With r2SCAN+rVV10, we obtain for Sc2TeS2 (Immm, orthorhombic) a lattice thermal conductivity along a at 300 K by the Boltzmann equation in r2SCAN of 6.55 W/(m K), a lattice thermal conductivity along b at 300 K by the Boltzmann equation in r2SCAN of 7.85 W/(m K), a lattice thermal conductivity along c at 300 K by the Boltzmann equation in r2SCAN of 4.46 W/(m K), a free path beyond which half of the heat is carried at 300 K by the Boltzmann equation in r2SCAN of 23.0 nm, a mean lattice thermal conductivity with one isotope of each element at 300 K by the Boltzmann equation in r2SCAN of 6.36 W/(m K) and a share of the heat-carrying phonons' scattering that is by four-phonon collisions at 300 K by the Boltzmann equation in r2SCAN of 18.1 %.
Calculations on HfCuTlTe3 (Pnma, orthorhombic) with r2SCAN+rVV10 yield a lattice thermal conductivity along a at 300 K by the Boltzmann equation in r2SCAN of 0.21 W/(m K), a lattice thermal conductivity along b at 300 K by the Boltzmann equation in r2SCAN of 0.81 W/(m K), a lattice thermal conductivity along c at 300 K by the Boltzmann equation in r2SCAN of 0.37 W/(m K), a free path beyond which half of the heat is carried at 300 K by the Boltzmann equation in r2SCAN of 4.7 nm, a mean lattice thermal conductivity with one isotope of each element at 300 K by the Boltzmann equation in r2SCAN of 0.46 W/(m K) and a share of the heat-carrying phonons' scattering that is by four-phonon collisions at 300 K by the Boltzmann equation in r2SCAN of 29.2 %.
With r2SCAN+rVV10, we obtain for ordered In0.5Ga0.5As (Pna21, orthorhombic) a lattice thermal conductivity along a at 300 K by the Boltzmann equation in r2SCAN of 14.26 W/(m K), a lattice thermal conductivity along b at 300 K by the Boltzmann equation in r2SCAN of 15.17 W/(m K), a lattice thermal conductivity along c at 300 K by the Boltzmann equation in r2SCAN of 14.54 W/(m K), a free path beyond which half of the heat is carried at 300 K by the Boltzmann equation in r2SCAN of 277.0 nm, a mean lattice thermal conductivity with one isotope of each element at 300 K by the Boltzmann equation in r2SCAN of 14.72 W/(m K) and a share of the heat-carrying phonons' scattering that is by four-phonon collisions at 300 K by the Boltzmann equation in r2SCAN of 10.2 %. Experimentally, In0.5Ga0.5As (alloy, F-43m) has a thermal conductivity of 0.05 W/(cm K) (polycrystal, lattice part, minimum of the alloy series).
Calculations on Rh2Al4O9 (C2/m, monoclinic) with r2SCAN meta-GGA yield a lattice thermal conductivity along a at 300 K by the Boltzmann equation in r2SCAN of 16.30 W/(m K), a lattice thermal conductivity along b at 300 K by the Boltzmann equation in r2SCAN of 43.47 W/(m K), a lattice thermal conductivity along c at 300 K by the Boltzmann equation in r2SCAN of 14.90 W/(m K), a free path beyond which half of the heat is carried at 300 K by the Boltzmann equation in r2SCAN of 55.2 nm, a mean lattice thermal conductivity with one isotope of each element at 300 K by the Boltzmann equation in r2SCAN of 25.22 W/(m K) and a share of the heat-carrying phonons' scattering that is by four-phonon collisions at 300 K by the Boltzmann equation in r2SCAN of 5.8 %.
With r2SCAN meta-GGA, we obtain for magnesium nitride (Mg3N2) (Ia-3, cubic) a lattice thermal conductivity along a at 300 K by the Boltzmann equation in r2SCAN of 14.47 W/(m K), a lattice thermal conductivity along b at 300 K by the Boltzmann equation in r2SCAN of 14.47 W/(m K), a lattice thermal conductivity along c at 300 K by the Boltzmann equation in r2SCAN of 14.47 W/(m K), a free path beyond which half of the heat is carried at 300 K by the Boltzmann equation in r2SCAN of 68.5 nm, a mean lattice thermal conductivity with one isotope of each element at 300 K by the Boltzmann equation in r2SCAN of 14.93 W/(m K) and a share of the heat-carrying phonons' scattering that is by four-phonon collisions at 300 K by the Boltzmann equation in r2SCAN of 1.7 %.
With r2SCAN meta-GGA, we obtain for LaYO4 (Cm, monoclinic) a lattice thermal conductivity along a at 300 K by the Boltzmann equation in r2SCAN of 9.21 W/(m K), a lattice thermal conductivity along b at 300 K by the Boltzmann equation in r2SCAN of 9.20 W/(m K), a lattice thermal conductivity along c at 300 K by the Boltzmann equation in r2SCAN of 6.95 W/(m K), a free path beyond which half of the heat is carried at 300 K by the Boltzmann equation in r2SCAN of 33.4 nm, a mean lattice thermal conductivity with one isotope of each element at 300 K by the Boltzmann equation in r2SCAN of 8.50 W/(m K) and a share of the heat-carrying phonons' scattering that is by four-phonon collisions at 300 K by the Boltzmann equation in r2SCAN of 4.4 %.
With r2SCAN meta-GGA, we obtain for ZnSnN2 (Pmc21) a lattice thermal conductivity along a at 300 K by the Boltzmann equation in r2SCAN of 61.94 W/(m K), a lattice thermal conductivity along b at 300 K by the Boltzmann equation in r2SCAN of 47.48 W/(m K), a lattice thermal conductivity along c at 300 K by the Boltzmann equation in r2SCAN of 51.95 W/(m K), a free path beyond which half of the heat is carried at 300 K by the Boltzmann equation in r2SCAN of 226.4 nm, a mean lattice thermal conductivity with one isotope of each element at 300 K by the Boltzmann equation in r2SCAN of 63.32 W/(m K) and a share of the heat-carrying phonons' scattering that is by four-phonon collisions at 300 K by the Boltzmann equation in r2SCAN of 5.8 %.
With r2SCAN meta-GGA, we obtain for Al2Si2O7 (Fdd2, orthorhombic) a lattice thermal conductivity along a at 300 K by the Boltzmann equation in r2SCAN of 18.30 W/(m K), a lattice thermal conductivity along b at 300 K by the Boltzmann equation in r2SCAN of 20.71 W/(m K), a lattice thermal conductivity along c at 300 K by the Boltzmann equation in r2SCAN of 26.20 W/(m K), a free path beyond which half of the heat is carried at 300 K by the Boltzmann equation in r2SCAN of 147.2 nm, a mean lattice thermal conductivity with one isotope of each element at 300 K by the Boltzmann equation in r2SCAN of 21.78 W/(m K) and a share of the heat-carrying phonons' scattering that is by four-phonon collisions at 300 K by the Boltzmann equation in r2SCAN of 5.3 %.